Calculated properties

ScZrAs<sub>2</sub> [P4/mmm, tetragonal] by r2SCAN → scandium 3d occupation number per atom 1.8, mean energy of the filled scandium 3d states measured from the Fermi level -3.11 eV, zirconium 4d occupation number per atom 3.0, arsenic 4s occupation number per atom 1.5, mean energy of the filled arsenic 4s states measured from the Fermi level -11.66 eV, arsenic 4p occupation number per atom 3.9
La<sub>2</sub>ScAg<sub>3</sub>Sn<sub>4</sub> [P-4m2, tetragonal] by r2SCAN → avg. Bader charge (La) 1.54 e, avg. Bader charge (Sc) 1.47 e, avg. Bader charge (Ag) -0.63 e, avg. Bader charge (Sn) -0.67 e